When Al$_{5}$IrTi$_{2}$ in C2/m is calculated with r2SCAN, the heat of formation is -0.45 eV atom⁻¹. We ran PET-OMat-S (machine-learned potential) on Au$_{9}$MnTi$_{2}$ in P4/mmm (remark: without LO-TO splitting) and found that its ω$_{max}$(Γ) is 179 cm^-1. When rhombohedral potassium niobium oxide in R3m (under biaxial strain of +2% in the (10$\bar{1}$0) plane) is calculated with PBEsol, the static dielectric constant is 54.8. In the lab, unstrained KNbO3 (Amm2) shows a static permittivity of 1000 (component associated with r42). We ran HSE06 on In2HfBr2I4 in C2/m and found that its heat of formation is -1.03 eV atom⁻¹. We ran LDA on MgK$_{2}$Cl$_{2}$I$_{2}$ in I4/mmm and found that its elastic tensor component C$_{13}$ is 11.31 GPa, its elastic tensor component C$_{33}$ is 40.75 GPa, its elastic tensor component C$_{44}$ is 6.78 GPa, its median optical transition energy E$_{med}$ is 7.684 eV, its Poisson's ratio (Voigt–Reuss–Hill average) is 0.290 and its longitudinal wave speed c$_{L}$ in a polycrystal is 3.413 km s⁻¹. When Ag$_{2}$YbP$_{2}$ in P$\bar{3}$m1 is calculated with PBEsol, the elastic tensor component C$_{33}$ is 121.7 GPa, the elastic tensor component C$_{44}$ is 39.87 GPa, the Poisson's ratio (Voigt–Reuss–Hill average) is 0.321, the longitudinal wave speed c$_{L}$ in a polycrystal is 4.152 km s⁻¹, the S-wave velocity of the polycrystalline material is 2.134 km s⁻¹ and the elastic-constant Debye temperature T$_{D}$ is 268.1 K. When Zn$_{6}$Pd$_{2}$Pt in C2/m (under biaxial strain of -1.5% in the (001) plane) is calculated with PBEsol, the V/N is 13.7 Å^3/atom. When Au$_{2}$Rh$_{2}$Ca$_{4}$CN in I4/mmm is calculated with PBEsol, the V/N is 18.8 Å^3/atom. When AgTaF$_{6}$ (silver hexafluorotantalate) in P4$_{2}$/mcm is calculated with HSE06, the calculated E$_{gap}$ is 5.69 eV. We ran r2SCAN on CdAg$_{2}$GeTe$_{4}$ in I$\bar{4}$2m (-4.5% axial strain in the [100] direction) and found that its lattice constant c is 12.98 Å, its volumetric mass density is 5.918 g/cm^3, its mean distance to the closest neighbouring atom is 2.688 Å, its smallest first-neighbour distance of tellurium is 2.624 Å, its distance from tellurium to the furthest atom in its first coordination sphere is 2.863 Å and its average transverse strain is 1.909 %. We ran r2SCAN on Bi$_{4}$Cu$_{2}$Ag in R$\bar{3}$m (pressurized to 1.5 GPa) and found that its calculated E$_{gap}$ is 0.00 eV. We ran PET-MAD-S 1.6 (machine-learned potential) on CuZnGa2 in Cmcm and found that its heat of formation is 0.01 eV atom⁻¹.